crystal; system; method; electron affinity [eV]
VOBr; ultrathin sheet; DFT-r2SCAN; 5.3